First-principles data

formula & symmetry & functional & average volume per atom [Å^3/atom] \\
\hline
PtAuZn2 & Pmmm & r2SCAN meta-GGA & 15 \\